Computed values

When a sodium-for-aluminum substitution in sapphire (aluminium oxide) (charge +1, spin 3/2, about C3 symmetry, nucleus: O with 3 Al at 1.86 to 1.96 Å and 1 Na at 2.12 Å, with the most spin, mean of 3 alike) is calculated with HSE06 (remark: the ground state is unsure), the principal component of A(¹⁷O) with the smallest absolute value is 16.8 MHz, the ¹⁷O A-tensor eigenvalue of intermediate magnitude is 16.9 MHz, the principal component of A(¹⁷O) with the largest absolute value is -83.8 MHz and the core contribution to the ¹⁷O Fermi contact term is 28.1 MHz. When interstitial lithium next to a titanium-for-hafnium substitution in monoclinic hafnium dioxide (P2₁/c) (charge -1, spin 1, about C1 symmetry, nucleus: O with 2 Hf at 2.00 to 2.08 Å, 1 Li at 2.07 Å and 1 Ti at 2.19 Å, 2.19 Å from the atom with the most spin) is calculated with HSE06, the principal component of A(¹⁷O) with the smallest absolute value is 0.90 MHz, the ¹⁷O A-tensor eigenvalue of intermediate magnitude is 2.71 MHz, the principal component of A(¹⁷O) with the largest absolute value is 3.47 MHz and the core contribution to the ¹⁷O Fermi contact term is 0.24 MHz.